First-principles data

fluorite-type CrH₂ / DFT-PBEsol (remark: not the ground state; doubtful) / net magnetic moment μ 0.0 μ_B/atom
AlN, +0.5% biaxial strain parallel to (0001) / DFT-PBEsol / ε(0) 9 [experiment: unstrained AlN (hexagonal, P63mc): static permittivity = 9.1]
rhombohedral CoCu (#166), under uniaxial strain of +1.5% in the [112̄0] direction / DFT (LDA) / net magnetic moment μ 0.8 μ_B/atom
HfSnSe4 (P-3m1) / rev-vdW-DF2 / atomic volume 26 Å^3/atom